Calculated properties

formula, space group, method, largest atomic magnetic moment [μ_B], μ_0M_s [T], absolute spin polarisation at the Fermi level [%], energy by which FM order is favored over the best competing order [meV per magnetic atom]
Hg2Mn4Sr2BaAs4, #139, DFT-r2SCAN, 3.91, 0.00, 0.00, -361